Calculated properties

Formula & Space group & Method & Shear modulus of elasticity [GPa] & Tensile modulus [GPa] \\
\hline
SnNiTh & No. 186 & r2SCAN & 52 & 133 \\